PET-OMat-S (machine-learned potential) gives NbTi3Sb2P2 (P3m1) (+1.5% uniaxial strain along [0001]) (remark: without LO-TO splitting) a highest zone-center phonon frequency of 407 cm-1. HSE gives AlGa$_{4}$P$_{2}$As$_{3}$ (R3m) (biaxial ε$_{∥}$ = +3%, (0001) plane) a calculated smallest direct gap of 1.383 eV, an energy relative to the unstrained cell of 21.28 meV/atom and a mean in-plane stress, positive in tension of 4.927 GPa. HSE gives SnPb$_{5}$S$_{5}$Se (P3m1) a calculated band gap of 0.69 eV. LDA (VWN) gives Ta$_{2}$Te (P4/nmm) a calculated band gap of 0.00 eV. vdW-DF2 predicts that Al$_{4}$Ir$_{5}$Hf (P4/mmm) has a density of states within about 0.2 eV of the Fermi level of 0.242 states/eV per atom. HSE06+D3(BJ) predicts that TaNaOCl$_{4}$ (C2) (biaxial ε$_{∥}$ = -0.8%, (100) plane) has a calculated smallest direct gap of 4.083 eV, an energy relative to the unstrained cell of 1.012 meV/atom and a mean in-plane stress, positive in tension of -0.616 GPa. GAM predicts that TlHBr (Immm) has a lowest optical phonon at the zone centre (negative if imaginary) of 21.28 cm⁻¹, a mean electronic relative permittivity of 3.535 and a long-wavelength refractive index (mean over directions) of 1.880. r²SCAN gives Pt$_{2}$IBr$_{3}$ (P1) (biaxial ε$_{∥}$ = -2%, (001) plane) a volume of 30.1 Å³/atom.